DFT results

## aluminum nitride, v_N-Si_Al complex, charge -3, spin 1/2, about Cs symmetry, nucleus: Al with 3 N at 1.91 to 1.93 Å and 1 Si at 2.33 Å, 2.33 Å from the atom with the most spin, mean of 2 alike
r²SCAN on HSE06 geometries results
quadrupole coupling eQVzz/h of ²⁷Al: -7.25 MHz
net spin on the atom (in its Voronoi cell): 0.099 electrons

## theta-alumina, N_O-Mg_Al complex, charge +1, spin 1/2, on the O site with 3 Al at a mean 1.83 Å and the Al site with 6 O at a mean 1.93 Å, about C1 symmetry, nucleus: Al with 5 O at 1.87 to 1.93 Å and 1 N at 2.10 Å, 2.1 Å from the atom with the most spin
DD-PBE0 on HSE06 geometries results
quadrupole coupling eQVzz/h of ²⁷Al: 3.63 MHz
net spin on the atom (in its Voronoi cell): -0.001 electrons

## h-BN (P63/mmc), Al on B's site next to B on N's site, at the measured lattice, charge +3, spin 1/2, about Cs symmetry, nucleus: Al with 3 N at 1.98 to 1.99 Å and 1 B at 2.13 Å, part of the defect, 2.13 Å from the atom with the most spin
HSE06 results
quadrupole coupling eQVzz/h of ²⁷Al: 10.7 MHz
field-gradient asymmetry η: 0.38
net spin on the atom (in its Voronoi cell): 0.111 electrons
net s spin on the atom (in its PAW sphere): 0.019 electrons
net p spin on the atom (in its PAW sphere): 0.017 electrons
net d spin on the atom (in its PAW sphere): 0.018 electrons